Q: What does r²SCAN+rVV10 give for PbTiO3 crystallized as a defect pyrochlore (stress-free, space group Cc) (remark: not checked against measurements; the defect-pyrochlore cell's phonons weren't tested)?
A: The mean distance between lead and its coordinating neighbours is 2.400 Å, the Pb effective coordination number is 4.5, the mean distance between titanium and its coordinating neighbours is 1.913 Å and the Ti effective coordination number is 4.9.

Q: What does r²SCAN+rVV10 give for PbSnO3 crystallizing in the ilmenite structure type (stress-free, space group R-3) (remark: not checked against measurements; the ilmenite-type cell's phonons weren't tested)?
A: The mean distance between lead and its coordinating neighbours is 2.274 Å, the Pb effective coordination number is 3, the mean distance between tin and its coordinating neighbours is 2.069 Å and the Sn effective coordination number is 6.